DFT results

With r2SCAN, we obtain for Pd₃SrTe in I4mm an absorption cross section per unit volume of a small sphere in water from 400 to 700 nm of 21 μm²/μm³ and an absorption cross section per unit volume of a small sphere in water from 700 to 1350 nm of 7.4 μm²/μm³.
Calculations on Ge₅Nb₄Ti₂ in Ibam with r2SCAN yield an absorption cross section per unit volume of a small sphere in water from 400 to 700 nm of 12 μm²/μm³ and an absorption cross section per unit volume of a small sphere in water from 700 to 1350 nm of 5.3 μm²/μm³.
With r2SCAN, we obtain for ScGaSi in Cmcm an absorption cross section per unit volume of a small sphere in water from 400 to 700 nm of 14 μm²/μm³ and an absorption cross section per unit volume of a small sphere in water from 700 to 1350 nm of 4.9 μm²/μm³.
With r²SCAN+rVV10, we obtain for AsLa₃Te₂ in Immm an absorption cross section per unit volume of a small sphere in water from 400 to 700 nm of 9.0 μm²/μm³ and an absorption cross section per unit volume of a small sphere in water from 700 to 1350 nm of 22 μm²/μm³.
With r2SCAN, we obtain for MnIrPd6 in Fm-3m an absorption cross section per unit volume of a small sphere in water from 400 to 700 nm of 17 μm²/μm³ and an absorption cross section per unit volume of a small sphere in water from 700 to 1350 nm of 2.8 μm²/μm³.
With r2SCAN, we obtain for Sc5Zn2Bi in I4/mcm an absorption cross section per unit volume of a small sphere in water from 400 to 700 nm of 20 μm²/μm³ and an absorption cross section per unit volume of a small sphere in water from 700 to 1350 nm of 6.7 μm²/μm³.
Calculations on Ba6Pb2NF in Fm-3m with r²SCAN+rVV10 yield an absorption cross section per unit volume of a small sphere in water from 400 to 700 nm of 16 μm²/μm³ and an absorption cross section per unit volume of a small sphere in water from 700 to 1350 nm of 5.4 μm²/μm³.
Calculations on Ag₂CaMg in R3̄m with r2SCAN yield an absorption cross section per unit volume of a small sphere in water from 400 to 700 nm of 37 μm²/μm³ and an absorption cross section per unit volume of a small sphere in water from 700 to 1350 nm of 3.7 μm²/μm³.
With r2SCAN, we obtain for BaAuAl2Sn in I4mm an absorption cross section per unit volume of a small sphere in water from 400 to 700 nm of 13 μm²/μm³ and an absorption cross section per unit volume of a small sphere in water from 700 to 1350 nm of 6.5 μm²/μm³.
With r²SCAN+rVV10, we obtain for BaRhPdBi2 in P21/m an absorption cross section per unit volume of a small sphere in water from 400 to 700 nm of 26 μm²/μm³ and an absorption cross section per unit volume of a small sphere in water from 700 to 1350 nm of 7.4 μm²/μm³.
With r2SCAN, we obtain for HfLaPd₂ in R3̄m an absorption cross section per unit volume of a small sphere in water from 400 to 700 nm of 20 μm²/μm³ and an absorption cross section per unit volume of a small sphere in water from 700 to 1350 nm of 5.4 μm²/μm³.
Calculations on scandium monogermanide in Cmcm with r2SCAN yield an absorption cross section per unit volume of a small sphere in water from 400 to 700 nm of 12 μm²/μm³ and an absorption cross section per unit volume of a small sphere in water from 700 to 1350 nm of 7.4 μm²/μm³.
Calculations on AlCoZr in Pnma with r2SCAN yield an absorption cross section per unit volume of a small sphere in water from 400 to 700 nm of 14 μm²/μm³ and an absorption cross section per unit volume of a small sphere in water from 700 to 1350 nm of 4.0 μm²/μm³.
Calculations on Au₂La₃Mg₃Pd in P6̄2m with r2SCAN yield an absorption cross section per unit volume of a small sphere in water from 400 to 700 nm of 27 μm²/μm³ and an absorption cross section per unit volume of a small sphere in water from 700 to 1350 nm of 5.5 μm²/μm³.
With r2SCAN, we obtain for PtGaGe in F-43m an absorption cross section per unit volume of a small sphere in water from 400 to 700 nm of 18 μm²/μm³ and an absorption cross section per unit volume of a small sphere in water from 700 to 1350 nm of 5.6 μm²/μm³.
Calculations on S₈Sr₃Y₄ in C2/m with r²SCAN+rVV10 yield an absorption cross section per unit volume of a small sphere in water from 400 to 700 nm of 2.4 μm²/μm³ and an absorption cross section per unit volume of a small sphere in water from 700 to 1350 nm of 27 μm²/μm³.
Calculations on Au₂RuSc₃ in P4/mmm with r2SCAN yield an absorption cross section per unit volume of a small sphere in water from 400 to 700 nm of 21 μm²/μm³ and an absorption cross section per unit volume of a small sphere in water from 700 to 1350 nm of 7.4 μm²/μm³.
Calculations on Ga₃Sn₃Y₂ in Pmmm with r2SCAN yield an absorption cross section per unit volume of a small sphere in water from 400 to 700 nm of 10 μm²/μm³ and an absorption cross section per unit volume of a small sphere in water from 700 to 1350 nm of 2.9 μm²/μm³.
Calculations on Fe₃Pt in Cmcm with r2SCAN yield an absorption cross section per unit volume of a small sphere in water from 400 to 700 nm of 16 μm²/μm³ and an absorption cross section per unit volume of a small sphere in water from 700 to 1350 nm of 4.6 μm²/μm³.
Calculations on CoMoW in Fddd with r2SCAN yield an absorption cross section per unit volume of a small sphere in water from 400 to 700 nm of 8.4 μm²/μm³ and an absorption cross section per unit volume of a small sphere in water from 700 to 1350 nm of 3.0 μm²/μm³.
With r²SCAN+rVV10, we obtain for As₃Ba₂Cu₂ in Cmcm an absorption cross section per unit volume of a small sphere in water from 400 to 700 nm of 13 μm²/μm³ and an absorption cross section per unit volume of a small sphere in water from 700 to 1350 nm of 7.2 μm²/μm³.
With r2SCAN, we obtain for TaNb14Sn in P4/mmm an absorption cross section per unit volume of a small sphere in water from 400 to 700 nm of 13 μm²/μm³ and an absorption cross section per unit volume of a small sphere in water from 700 to 1350 nm of 3.5 μm²/μm³.
With r2SCAN, we obtain for B₄Ru₄Tm in I4₁/acd an absorption cross section per unit volume of a small sphere in water from 400 to 700 nm of 11 μm²/μm³ and an absorption cross section per unit volume of a small sphere in water from 700 to 1350 nm of 3.4 μm²/μm³.
Calculations on NbRh2Au in P4/mmm with r2SCAN yield an absorption cross section per unit volume of a small sphere in water from 400 to 700 nm of 6.4 μm²/μm³ and an absorption cross section per unit volume of a small sphere in water from 700 to 1350 nm of 2.2 μm²/μm³.